Compound & Space group & Case & Theory & Near-Fermi-level density of states (DOS, window half-width ≈ 0.4 eV) [states/eV per atom] \\
\hline
ScCo$_2$NiC & P4/mmm & neutral Co$_\text{Ni}$, supercell size: 30 atoms & LDA & 0.687 \\
SrCrNiP$_2$ & I$\bar{4}$m2 & - & LDA & 0.648 \\